1. Ta2Mo(100) surface (C2/m, #12), t_film = 4.0 Å: PBEsol (remark: doubtful) density of states N(E) averaged over approximately EF ± 0.2 eV 1.542 states/eV per atom
2. Sc3Pd2Cu (P4/mmm, #123): r²SCAN+D3(BJ) density of states N(E) averaged over approximately EF ± 0.2 eV 0.611 states/eV per atom
3. TaMoB (Cmcm), (001) surface, 6.3 Å film: BEEF-vdW density of states N(E) averaged over approximately EF ± 0.2 eV 0.558 states/eV per atom
4. Ca6AuSb2, (10-10) surface slab, slab thickness of about 14 Å, indexed in the ordered cell, Ca atoms nearest the surface replaced with Ba: r2SCAN density of states N(E) averaged over approximately EF ± 0.2 eV 0.477 states/eV per atom
5. Ag2CuIn4(110) surface (C2/m, #12), t_film = 12.2 Å: PBEsol (remark: doubtful) density of states N(E) averaged over approximately EF ± 0.2 eV 0.429 states/eV per atom
6. rock-salt neptunium arsenide: OFR2 density of states N(E) averaged over approximately EF ± 0.2 eV 1.863 states/eV per atom, ⟨vF⟩ 1.079 10⁵ m/s, degree of spin polarisation around EF 84.92 %, largest local magnetic moment (spin contribution) 3.602 μ_B [experimental value: ordered moment = 2.5 μB (NaCl type, for Np)]
7. SrMg2Rh2 (P4/mbm, #127): optB88-vdW density of states N(E) averaged over approximately EF ± 0.2 eV 0.329 states/eV per atom
8. TiTaWAl, (110) surface slab, approx. thickness 12 Å, Ag instead of the outermost Al: LDA density of states N(E) averaged over approximately EF ± 0.2 eV 0.729 states/eV per atom